{"compound": "Tl3NbS4", "space_group": "I-43m, #217", "method": "r2SCAN+rVV10", "shear elastic modulus [GPa]": 7, "modulus of elasticity [GPa]": 19}
{"compound": "Li2MnF4", "space_group": "Pmn2_1, #31", "method": "PBE", "volume [Å^3/atom]": 14.1}